DFT results

Substitutional arsenic on the tin site in UAu2Sn (R-3m) (1/8 substitution) was studied in MACE-MPA-0 (machine-learned potential), where its substitution energy equals 0.63 eV.